First-principles data

When the reaction O-[C10H23Si]* + Hf(NMe2)4 → O-Hf(NMe2)3* + [C10H23Si]NMe2 (Hf(NMe2)4 = tetrakis(dimethylamido)hafnium) at a full inhibitor layer of (dimethylamino)dimethyl(octyl)silane (bound by SiMe2(nOct)(NMe2) + H* → SiC10H23* + C2H7N; 2.8 per nm²) on amorphous SiO2 with 4.1 OH per 100 Å² of surface (at a gas pressure of 10 Pa, in a 1.45 nm² simulation cell) is calculated with transition-state theory on rev-vdW-DF2//r2SCAN+rVV10 (remark: not checked against measurements; one patch of a glass that a learned potential made; the slab has a lower form; with estimated vibrations), the log10 of the rate constant of the reaction from the adsorbed state in s⁻¹ (250 °C) is -19.9.
When the reaction Hf(NMe2)4 → Hf(NMe2)3* + NMe2* (Hf(NMe2)4 = tetrakis(dimethylamido)hafnium) at a full inhibitor layer of 1-octanethiol (bound by OctSH → C8H17S* + ½ H2; 5.7 per nm²), less one molecule per cell, on pristine Ru(0001) (at a gas pressure of 10 Pa, in a 1.57 nm² simulation cell) is calculated with transition-state theory on rev-vdW-DF2//r2SCAN+rVV10 (remark: not checked against measurements; from a constrained structure, not a true saddle; the inhibitors move aside, over an unknown barrier; the reference layer relaxed to a lower form; with estimated vibrations), the log10 of the rate constant of the reaction from the adsorbed state in s⁻¹ (250 °C) is -43.7.
When the reaction Si(NCO)4 → Si(NCO)3* + NCO* at a full inhibitor layer of butanethiol (bound by BuSH → C4H9S* + ½ H2; 6.1 per nm²) on bare Cu(111) (1.48 nm² cell, gas at 10 Pa) is calculated with transition-state theory on optB88-vdW//r2SCAN+rVV10 (remark: not checked against measurements; from a constrained structure, not a true saddle; includes a rearrangement of the surface; the inhibitors move aside, over an unknown barrier; with estimated vibrations), the log10 of the rate constant of the reaction from the adsorbed state in s⁻¹ (250 °C) is -43.6.
When the reaction O-[C3H9Si]* + ZrCp(NMe2)3 → O-Zr(C5H5)(NMe2)2* + [C3H9Si]NMe2 (ZrCp(NMe2)3 = (cyclopentadienyl)tris(dimethylamido)zirconium) at a full inhibitor layer of (dimethylamino)trimethylsilane (bound by SiMe3(NMe2) + H* → SiC3H9* + C2H7N; 2.5 per nm²), less one molecule per cell, on amorphous HfO2 with 6.7 OH per nm² (1.19 nm² cell, gas at 10 Pa) is calculated with transition-state theory on optB88-vdW//r2SCAN+rVV10 (remark: not checked against measurements; from a constrained structure, not a true saddle; one patch of a glass that a learned potential made; with estimated vibrations), the log10 of the rate constant of the reaction from the adsorbed state in s⁻¹ (250 °C) is -9.2.
When the reaction RuCp2 → Ru(C5H5)* + C5H5* (RuCp2 = bis(cyclopentadienyl)ruthenium) on bare NiSi(010), in the setting Pnma, whose b is the shortest axis (1.13 nm² cell, gas at 10 Pa) is calculated with transition-state theory on optB88-vdW//r2SCAN+rVV10 (remark: r2SCAN+rVV10 missed its lab check on sticking probabilities; a higher saddle may lie on the way; a structure isn't fully relaxed; crowded by its periodic images; the adsorbed molecule has a nearly broken bond; the path was followed in a higher electronic state; the slab has a lower form), the log10 of the rate constant of the reaction from the adsorbed state in s⁻¹ (250 °C) is -0.5.
When the reaction O-H* + Ru(tmm)(CO)3 → O-Ru(CO)3(tmm·H)* (Ru(tmm)(CO)3 = tricarbonyl(trimethylenemethane)ruthenium) at a full inhibitor layer of 3-hexyne (bound by hexyne + H* → C6H11*; 3.1 per nm²), less one molecule per cell, on TiN(111) covered by a complete O layer continuing the N sublattice, with H on one third of the O atoms (at a gas pressure of 10 Pa, in a 1.62 nm² simulation cell) is calculated with transition-state theory on optB88-vdW//r2SCAN+rVV10 (remark: not checked against measurements; from a constrained structure, not a true saddle; with estimated vibrations), the log10 of the rate constant of the reaction from the adsorbed state in s⁻¹ (250 °C) is -16.8.
When the reaction Mo(PhEt)(PhEt·H)* + H2 → Mo(PhEt·H)(H2)* + PhEt (with the co-reactant's H-H bond parted) on β-Si3N4(0001) with 6.0 OH and 6.0 NH per nm², carrying the product of O-H* + Mo(PhEt)2 → O-Mo(PhEt)(PhEt·H)* (at a gas pressure of 10 Pa, in a 1.50 nm² simulation cell) is calculated with transition-state theory on rev-vdW-DF2//r2SCAN+rVV10 (remark: not checked against measurements; a lower path may exist; from a constrained structure, not a true saddle; the products lie above the transition state; the reference surface relaxed to a lower form; the slab has a lower form; the surface rearranged as it relaxed; with estimated vibrations), the log10 of the rate constant of the reaction from the adsorbed state in s⁻¹ (250 °C) is -0.3.
When the reaction Hf(MeCp)2Me(OMe) → HfC13H17O(Cl)* + CH3* (in which the surface's Si-Cl bond parts, with what it took from the surface in brackets; Hf(MeCp)2Me(OMe) = methoxo(methyl)bis(methylcyclopentadienyl)hafnium) on Si(100)-(2×1), with one Cl on each dimer atom (1.18 nm² cell, gas at 10 Pa) is calculated with transition-state theory on rev-vdW-DF2//r2SCAN+rVV10 (remark: this method missed its lab check on sticking probabilities; with estimated vibrations), the log10 of the rate constant of the reaction from the adsorbed state in s⁻¹ (250 °C) is -4.4.
When the reaction MoCl5 → MoCl4* + Cl* at a full inhibitor layer of (dimethylamino)dimethyl(3,3,3-trifluoropropyl)silane (bound by SiMe2(C2H4CF3)(NMe2) → SiC7H15NF3* + ½ H2; 2.0 per nm²) on pristine Mo(110) (at a gas pressure of 10 Pa, in a 1.54 nm² simulation cell) is calculated with transition-state theory on rev-vdW-DF2//r2SCAN+rVV10 (remark: not checked against measurements; from a constrained structure, not a true saddle; the adsorbed precursor is ionized, so this holds only at about one per cell; the top may be a constrained point on the way into the layer; with estimated vibrations), the log10 of the rate constant of the reaction from the adsorbed state in s⁻¹ (400 °C) is 4.7.
When the reaction SiH3(NiPr2) → SiH3* + NiPr2* (SiH3(NiPr2) = (diisopropylamino)silane) at a full inhibitor layer of butanethiol (bound by BuSH → C4H9S* + ½ H2; 6.1 per nm²), less one molecule per cell, on pristine W(110) (at a gas pressure of 10 Pa, in a 1.48 nm² simulation cell) is calculated with transition-state theory on rev-vdW-DF2//r2SCAN+rVV10 (remark: not checked against measurements; from a constrained structure, not a true saddle; the reference layer relaxed to a lower form; with estimated vibrations), the log10 of the rate constant of the reaction from the adsorbed state in s⁻¹ (250 °C) is -28.8.
When the reaction [C5H7O2]* + Ru(EtCp)2 → EtCp* + [C5H7O2]Ru(EtCp)* (Ru(EtCp)2 = bis(ethylcyclopentadienyl)ruthenium) at a full inhibitor layer of acetylacetone (enol) (bound by Hacac + OH* → C5H7O2* + H2O; 2.5 per nm²), less one molecule per cell, on amorphous RuO2 film on Ru(0001) bearing 3.8 OH/nm² (model of the native oxide on Ru) (at a gas pressure of 10 Pa, in a 1.57 nm² simulation cell) is calculated with transition-state theory on rev-vdW-DF2//r2SCAN+rVV10 (remark: not checked against measurements; from a constrained structure, not a true saddle; its electronic state is in doubt; one patch of a glass that a learned potential made; with estimated vibrations), the log10 of the rate constant of the reaction from the adsorbed state in s⁻¹ (250 °C) is -22.1.
We ran transition-state theory on HSE06-D3(BJ)//r2SCAN+rVV10 on the reaction [C6H5N]H* + Zr(NMe2)4 → [C6H5N]Zr(NMe2)3* + HNMe2 (Zr(NMe2)4 = tetrakis(dimethylamido)zirconium) at a full inhibitor layer of aniline (bound by aniline + OH* → C6H6N* + H2O; 2.3 per nm²), less one molecule per cell, on hydroxylated monoclinic ZrO2 (-111) surface with a bridging OH density of 4.5 nm⁻² (at a gas pressure of 10 Pa, in a 1.33 nm² simulation cell) (remark: not checked against measurements; with estimated vibrations) and found that its log10 of the rate constant of the reaction from the adsorbed state in s⁻¹ (250 °C) is 1.2.
When the reaction Si-H* + Ru(EtCp)2 → Si-Ru(EtCp)* + EtCpH (Ru(EtCp)2 = bis(ethylcyclopentadienyl)ruthenium) on hydrogen-passivated Si0.5Ge0.5(100)-(2×1) surface with a single H on every dimer atom (at a gas pressure of 10 Pa, in a 1.22 nm² simulation cell) is calculated with transition-state theory on rev-vdW-DF2//r2SCAN+rVV10 (remark: this method missed its lab check on sticking probabilities; a lower path may exist; one random arrangement of the alloy; with estimated vibrations), the log10 of the rate constant of the reaction from the adsorbed state in s⁻¹ (250 °C) is -2.2.
We ran transition-state theory on HSE06-D3(BJ)//r2SCAN+rVV10 on the reaction O-[C3H9Si]* + WOCl4 → O-WOCl3* + [C3H9Si]Cl at a full inhibitor layer of (dimethylamino)trimethylsilane (bound by SiMe3(NMe2) + H* → SiC3H9* + C2H7N; 2.7 per nm²), less one molecule per cell, on amorphous Al2O3 with 7.2 OH per 100 Å² of surface (at a gas pressure of 10 Pa, in a 1.11 nm² simulation cell) (remark: not checked against measurements; one patch of a glass that a learned potential made; the slab has a lower form; with estimated vibrations) and found that its log10 of the rate constant of the reaction from the adsorbed state in s⁻¹ (400 °C) is 2.1.
We ran transition-state theory on optB88-vdW//r2SCAN+rVV10 on the reaction Hf(NMe2)4 → Hf(NMe2)3* + NMe2* (Hf(NMe2)4 = tetrakis(dimethylamido)hafnium) at a full inhibitor layer of butanal (bound by butanal → C4H7O* + ½ H2; 5.4 per nm²) on bare Pt(111) (1.67 nm² cell, gas at 10 Pa) (remark: not checked against measurements; from a constrained structure, not a true saddle; the reference layer relaxed to a lower form; with estimated vibrations) and found that its log10 of the rate constant of the reaction from the adsorbed state in s⁻¹ (250 °C) is -31.4.